Simulation summary

gas-phase reaction HfI4 + SiH3OSiOSiH3 → Hf(SiI(OSiH3)2)I3, second reactant: a molecular model of a twofold Si, which is a silylene; surface modeled: silica / ωB97M-V//ωB97X-D3(BJ) (remark: not checked against measurements; the new group bends back onto the metal, which a surface may not allow; the bond is only partly broken in the product) / ΔG_rxn (100 °C, 1 bar): 9.1 kJ/mol
gas-phase reaction HfI4 + B(OH)(OSiH3)2 → Hf(OB(OSiH3)2)I3 + HI, second reactant: a molecular model of boron's hydroxyl; surface modeled: silica / ωB97M-V//ωB97X-D3(BJ) (remark: not checked against measurements; the new group bends back onto the metal, which a surface may not allow) / ΔG_rxn (100 °C, 1 bar): -14.2 kJ/mol / ΔG_rxn (200 °C, 1 bar): -11.6 kJ/mol / ΔG_rxn (300 °C, 1 bar): -9.2 kJ/mol / ΔG_rxn (400 °C, 1 bar): -6.7 kJ/mol